First-principles data

Calculations on the oxygen–zirconium complex (O_i–Zr_La) in hexagonal lanthanum oxide (P-3m1) (charge +2, spin 1/2, about C1 symmetry, nucleus: La with 8 O at 2.30 to 2.88 Å, 2.88 Å from the atom with the most spin) with PBEsol on HSE06 geometries (remark: the isotropic part lacks core polarization) yield a ¹³⁹La isotropic hyperfine coupling constant of -7.76 MHz and a ¹³⁹La dipolar hyperfine term A_dip (A∥ = A_iso + 2A_dip) of -0.70 MHz.
With transition-state theory on HSE06-D3(BJ)//r2SCAN+rVV10, we obtain for the reaction AsH2* + H* → AsH* + H2(g) (elimination from an adsorbed fragment; the group's H leaves with the other site's H) at two bonded surface atoms (Ga-AsH2 and Sb-H) on otherwise adsorbate-free GaSb(110) surface (1.58 nm² surface cell) (remark: not checked against measurements) a base-10 logarithm of the barrier-crossing rate constant in s⁻¹ at 400 °C of 0.9, a base-10 logarithm of the barrier-crossing rate constant in s⁻¹ at 550 °C of 2.9 and a base-10 logarithm of the barrier-crossing rate constant in s⁻¹ at 700 °C of 4.3.
With HSE06, we obtain for N on O's site next to Ti on Mg's site in MgO (Fm-3m) (charge +2, spin 1/2, about C2v symmetry, nucleus: O with 1 Ti at 1.98 Å and 5 Mg at 2.14 to 2.28 Å, 2.81 Å from the atom with the most spin, mean of 4 alike) a ¹⁷O hyperfine coupling (Axx + Ayy + Azz)/3 of -2.73 MHz, a ¹⁷O anisotropic hfi parameter (A∥ − a)/2 of -3.66 MHz, a ¹⁷O quadrupolar coupling constant CQ of -0.85 MHz, an EFG asymmetry parameter η of 0.31, a local spin population from Voronoi analysis of 0.019 electrons and a net p-electron spin within the atom's projector augmented-wave sphere of 0.017 electrons.
Calculations on an extra Re atom in amorphous Ni55W45 (relaxed from the largest voids, mean over sites) with PBEsol on r2SCAN geometries (remark: the same calculation in r2SCAN missed its lab check; a learned potential made the glass; other atoms move most in some hops; single hops understate the barrier to diffusion) yield a lowest hopping barrier (single jump) of 2.67 eV.
Calculations on the zinc–manganese complex (Zn_Ga–Mn_Ga) in wurtzite gallium nitride (P63mc) (most stable configuration of each charge state) with DD-r2SCAN (remark: not checked against measurements) yield an E(0/+1) - E_VBM of 1.06 eV, a pressure coefficient of ε(+1/0) − EV of 6 meV/GPa and a shift per unit pressure of the (+1/0) trap depth measured from the conduction band edge, EC − ET of 32 meV/GPa.
With r2SCAN+rVV10, we obtain for an isolated Mn adatom on Al(111) under 1.5% biaxial compressive strain a shortest distance to an Al atom at the most stable adsorption site of 2.62 Å, a perpendicular height over the clean surface's highest atom, in the most favorable site of 1.98 Å, an adatom local spin magnetic moment, magnitude, by Hirshfeld analysis at the energetically most favorable site of 4.73 μ_B and a ΔE_hcp-fcc of -0.030 eV.
With ωB97X-D3(BJ), we obtain for gaseous Ti(GeH2I)I3 (remark: a species has a lower, rearranged form) a net dipole moment of 1.73 D.
Calculations on the reaction O-H* + O-GeBr3* → (O)2GeBr2* + HBr (later ligand exchange; following O-H* + GeBr4 → O-GeBr3* + HBr; the grafted Ge is bonded to one O of the surface) on OH-covered a-SiO2 with 4.1 OH sites per nm² (1.45 nm² supercell) with rev-vdW-DF2//r2SCAN+rVV10 (remark: not checked against measurements; one patch of a glass that a learned potential made) yield an energy of reaction including desorption of the gaseous product of 0.97 eV, a reaction energy with the products still adsorbed of 0.73 eV and a gaseous product desorption energy of 0.24 eV.
Calculations on SiMe3(NMe2) adsorbed on bare amorphous HfO2 (0.84 intact molecules per nm²) with rev-vdW-DF2//r2SCAN+rVV10 (remark: not checked against measurements; one small patch, and a learned potential made the glass) yield an adsorption energy (negative if bound) of -1.54 eV.
Calculations on a Zn atom (in C2H5Zn; bonded to C, and to P of the surface) of the adsorbed product of the step ZnEt2 → ZnEt* + Et* on clean InP(110) surface (adsorbed at an areal density of 0.68/nm²) with r2SCAN ΔSCF on r2SCAN+rVV10 geometries (remark: not checked against measurements; the product may have lower forms) yield a Zn 2p3/2 core-level binding-energy shift relative to Zn with 2 C neighbours in gaseous DEZ of -0.89 eV, an initial-state part of the Zn 2p3/2 shift (relative to Zn bonded to 2 C in gaseous ZnEt2) of 1.20 eV and a final-state (screening) part of the Zn 2p3/2 shift (relative to Zn bonded to 2 C in gaseous ZnEt2) of -2.09 eV.
With rev-vdW-DF2, we obtain for Mo(acac)3 adsorbed on Mo(110) precovered with 3.4 C2H5 per nm² (1.75 nm² cell, acac: acetylacetonate) a shortest molybdenum-molybdenum bond from adsorbate to surface of 2.59 Å, a shortest C-Mo distance (adsorbate C, surface Mo) of 2.24 Å, a shortest H-Mo distance (adsorbate H, surface Mo) of 2.02 Å, a shortest O-Mo distance (adsorbate O, surface Mo) of 2.10 Å, a max. C-C bond length (adsorbate) of 1.52 Å and a longest Mo-O bond length in the adsorbate of 2.14 Å.
Calculations on aq. Br2 oxidation of Zn(OH)(H2O)2-SeH (Zn-Se bond, ZnSe cluster model) (explicit solvation by 3 extra H2O, etchant conc. 1 M, nonconcerted oxidation, alternate mechanism to the lowest found) with LC-ωPBE-D3(BJ)/SMD//B3LYP-D4 (remark: this method missed its lab check; rough, as a constrained structure stands in for a saddle; the vibrations don't confirm a saddle; the metal has fewer neighbors than in many solids, so may react far more easily than its film; the metal may hold too few waters; ωB97M-V's barriers on metals are below measured ones) yield a Gibbs energy of activation at 25 °C taken as the largest increase from the reactants or any preceding minimum of 12.3 kJ mol⁻¹.
Calculations on HF2⁻-induced splitting of Si(OSiH3)(OH)2-OSiH3 (SiO2 model cluster) at its Si–O bond under aqueous conditions (1 extra explicit H2O, 1 M etchant, associative mechanism) with ωB97M-V/SMD//B3LYP-D4 (remark: this method missed its lab check; the change with temperature is unreliable; with so few waters the barrier may be far off) yield a Gibbs energy of activation at 80 °C taken as the largest increase from the reactants or any preceding minimum of 48.2 kJ mol⁻¹ and a log10 of the per-bond transition state theory rate in s⁻¹ at 80 °C in 1 M etchant of 5.7.
Calculations on the gas-phase protolysis MoOCl3 + HCOOH → MoO(HCOO)Cl2 + HCl with CCSD(T)//ωB97X-D3(BJ) (remark: the same calculation in ωB97M-V missed its lab check on activation energies; its basis overbinds saddles with such heavy atoms, so the barrier is probably too low) yield a 298 K activation enthalpy for the doublet channel measured from the separated-reactant asymptote of -13.9 kJ mol⁻¹.
With HISS, we obtain for interstitial molybdenum (Mo_i) in corundum (alumina) (net magnetization 1 μB (q = +1), 0 μB (q = 0)) (remark: such values missed their lab check) a vertical emission energy for radiative electron capture at charge state +1 of 1.46 eV, a vertical optical ionization energy, electron to the conduction band, initial charge state 0 of 3.77 eV, a classical (Franck-Condon) emission energy for radiative hole capture at charge 0 of 5.67 eV and a vertical photoionisation energy for hole release from charge state +1 of 7.99 eV.
With r2SCAN on HSE06 geometries, we obtain for F on O's site next to Hf on Y's site in cubic Y2O3 (Ia-3) (charge -1, spin 1/2, on the Y site with 6 O at a mean 2.28 Å, about C1 symmetry, nucleus: O with 4 Y at 2.22 to 2.30 Å, 4.07 Å from the atom with the most spin) a ¹⁷O quadrupolar coupling constant CQ of 1.00 MHz and a local spin population from Voronoi analysis of 0.069 electrons.
Calculations on a Se vacancy with added NH near the interface of amorphous HfO2 on monolayer WSe2 (1.6 Å from interface 1, on the WSe2 monolayer side) with r2SCAN+rVV10 (remark: one site in one model; not checked against measurements) yield a passivation reaction energy (negative if exothermic) exchanging atoms with N2 molecules and H2 molecules (Fermi level at mid-gap of monolayer WSe2) of -3.13 eV and a passivation reaction energy (negative if exothermic) from NH3, releasing H2 (Fermi level at mid-gap of monolayer WSe2) of -2.13 eV.
With harmonic transition-state theory on optB88-vdW//rev-vdW-DF2, we obtain for CH2CH(ads) → C2H2(ads) + H(ads) on HfSi(210) (Si termination, b < c < a setting) (remark: the same calculation in rev-vdW-DF2 missed its lab check on barriers) a log10(kf/s⁻¹) at 200 °C of 2.6, a log10(kf/s⁻¹) at 300 °C of 4.4, a log10(kf/s⁻¹) at 400 °C of 5.7 and a log10 of the reverse reaction rate per site in s⁻¹ at unit coverages and 300 °C of 6.6.
With B3LYP-D4/C-PCM with no outer waters, we obtain for aqueous-phase [GeCl3]− (three-coordinate pyramidal, singlet) a maximum harmonic frequency ω_max of 289 cm⁻¹.
Calculations on an O atom (bonded to 3 Ga; 3.20 Å from the defect) at an O vacancy (charge 0; the missing O was bonded to 3 Ga; nearest metals Ga at 1.4 Å, Ga at 1.7 Å, Ga at 2.3 Å, Ga at 3.0 Å and Ga at 3.6 Å) in Ga2O3 with an amorphous structure with LAK on r2SCAN geometries (remark: such values missed their lab check; a learned potential made the glass) yield a ¹⁷O NMR quadrupolar coupling parameter C_Q of 4.66 MHz.
With PBEsol + non-self-consistent spin-orbit coupling on rescaled r2SCAN geometries, we obtain for a free-standing (0001) nanofilm (thickness 2.94 nm) of trigonal ditantalum nitride (P-3m1) (18 atomic planes, both surfaces ending in Ta 1.26 Å above the adjacent N plane as cut) a DOS at EF of 0.465 states/(eV atom).
With PBEsol, we obtain for interstitial O next to a vacancy of Al in Al3Ta (I4/mmm) (vacancy on the 2b Al site, D022 structure) (remark: not checked against measurements; probably only metastable against splitting into two defects) a defect formation energy relative to the lowest-energy O site at the Al-rich limit where a native defect becomes spontaneous of 3.39 eV, a defect formation energy relative to the lowest-energy O site at the Ta-rich limit where a native defect becomes spontaneous of 0.74 eV and an E_f − E_f,min for O sites at mid-range chemical potentials of 1.88 eV.
With HSE06, we obtain for substitutional tantalum on the aluminum site (Ta_Al) in wurtzite aluminum nitride (P63mc) (charge 0, spin 1, about C3v symmetry, nucleus: N with 3 Al at 1.87 to 1.88 Å and 1 Ta at 2.21 Å, 2.21 Å from the atom with the most spin) a ¹⁴N A-tensor eigenvalue of smallest magnitude of -2.09 MHz, an intermediate-magnitude principal value of the ¹⁴N hyperfine tensor of -2.09 MHz, a ¹⁴N HFC tensor principal value of greatest magnitude of -4.69 MHz and a core spin-polarisation contribution to the ¹⁴N Fermi contact term of -0.41 MHz.
Calculations on the reaction H(g) → H(surface) on Ge(110):H with one H on every top-layer Ge atom, plus 8.8 adsorbed H per nm² (1.36 nm² surface cell) with rev-vdW-DF2//r2SCAN+rVV10 (remark: r2SCAN+rVV10 missed its lab check on metals; a rebuilt layer, which a real surface needn't reach) yield a ΔEr averaged over coverage from 0 to this value of -2.21 eV.
With binary-encounter-Bethe (BEB) theory on G0W0 levels//ωB97X-D3(BJ), we obtain for gaseous SeO2F2 (name: difluorodioxoselenium) (remark: not checked against measurements) an electron energy at which the ionization cross section peaks of 106 eV.
Calculations on an O atom (bonded to 2 In and 2 Zn; 3.21 Å from the defect) at an O vacancy (charge +2; the missing O was bonded to 2 In and 2 Zn; nearest metals In at 2.2 Å, Zn at 2.2 Å, In at 2.4 Å, Zn at 2.5 Å and Zn at 3.2 Å) in amorphous indium-zinc oxide (1:5 In:Zn) with r²SCAN (remark: not checked against measurements; a learned potential made the glass; the structure isn't a minimum in HSE06; without the cell's charged background, about 0.2 eV higher per unit of positive charge; with the core hole its sign may differ) yield an O 1s XPS binding energy shift (initial-state approximation) referenced to the mean of all O sites in the defect-free film of 0.39 eV and an O 1s BE shift (initial state only, same atom, defective minus pristine) of 0.17 eV.
With PBEsol ΔSCF on r2SCAN geometries, we obtain for the vacancy–aluminum complex (Vac_N–Al_B) in h-boron nitride (P63/mmc) (at the measured lattice, charge +1, atom: Al with 3 N at 1.77 to 2.14 Å, part of the defect) (remark: such values missed their lab check, which had only other elements) an Al 2p XPS chemical shift vs. Al on the B site (q = 0) of 1.81 eV.
Calculations on the gas-phase protolysis TaH3Cp2 + CH3OH → TaH2(CH3O)Cp2 + H2 with PBE0-D3(BJ)//ωB97X-D3(BJ) (remark: the same calculation in ωB97M-V missed its lab check on transition metals' reaction enthalpies) yield an enthalpy change from reactants to products at 298 K of -11.2 kJ mol⁻¹.
Calculations on substitutional molybdenum on the aluminum site (Mo_Al) in zinc-blende aluminum phosphide (F-43m) (charge state +1, 2 unpaired electrons) with PBEsol (partly with r2SCAN force constants) + T-matrix (remark: not checked against measurements; the defect's scattering is probably a little low; a charged defect's resonance can depend on the cell's size; leaves out scattering by the defect's spin or reorientation) yield a lowest resonant phonon-scattering frequency, sharp or broad, from the scattering phase shifts of 2.7 THz.
With harmonic transition-state theory on RPBE//rev-vdW-DF2, we obtain for the reaction C2H2* → 2 CH* on Sc/Si-terminated ScSi(010) (axes c < a < b) a log10(kf/s⁻¹) at 200 °C of 0.3, a log10(kf/s⁻¹) at 300 °C of 2.7, a log10(kf/s⁻¹) at 400 °C of 4.4, a log10 of the reverse reaction rate per site in s⁻¹ at unit coverages and 300 °C of 2.6 and a log₁₀ of the surface reaction probability per collision from the gas phase at 300 °C of -2.5.
Calculations on O on N's site with added H near the interface of pseudomorphic Al0.25Ga0.75N on GaN(0001) (4.2 Å into the GaN from its (0001) gallium-face interface with Al0.25Ga0.75N (interface 1)) with HISS (remark: one site in one model; shallow levels aren't counted; the passivant doesn't stay bonded at the defect) yield a q(EF = E_VBM), GaN of 2 e and a q (EF at GaN CBM) of 0.00 e.
Calculations on NH2NH adsorbed on Ru(10-15) precovered with 1.2 chd per nm² (1.69 nm² cell, chd: 1,3-cyclohexadiene) with r2SCAN+rVV10//rev-vdW-DF2 (remark: the same calculation in rev-vdW-DF2 missed its lab check on clean surfaces; the clean surface was searched harder than the layer; the clean surface's cell may differ in width) yield a weakening of adsorption relative to the clean surface (positive if weaker) of 0.17 eV.